DFT results

## wurtzite GaN, Al_Ga-N_i pair, charge +1, Cs symmetry, local vibrational mode: the 6th highest of 6, in a phonon gap
r2SCAN results
proportion of the vibrational mode's kinetic energy localised on the aluminum of the defect: 0.44
fraction of the mode's kinetic energy on one N atom 1.85 Å from the defect Al atom: 0.09
fractional contribution of a nearby gallium atom to the kinetic energy of the mode (greater of 2 such contributions): 0.07
modal KE fraction (nearby Ga, lower value of 2): 0.06
kinetic energy distribution (KED) fraction for the more strongly contributing of 2 N atoms located 1.86 Å from the defect Al: 0.04
fraction of the mode's kinetic energy on an N atom 1.86 Å from the defect's Al (smaller fraction of 2 such atoms): 0.03

## 4H-SiC (space group P63mc), B on Si's site next to Mg on Si's site, 4H polytype, charge 0, C1 symmetry, local vibrational mode: the 3rd highest of 3, mostly of atoms other than the defect's B, in a phonon gap
r2SCAN results
remark: the ground state's spin is unsure
mode KE fraction on one C (1.67 Å from defect B): 0.37
mode KE fraction on one C (1.79 Å from defect B): 0.09
proportion of the vibrational mode's kinetic energy localised on the boron of the defect: 0.08
mode KE fraction on one C (1.75 Å from defect B): 0.08
kinetic energy distribution (KED) fraction for one carbon atom in the vicinity of the defect: 0.04
kinetic energy distribution (KED) fraction for one magnesium atom in the vicinity of the defect: 0.03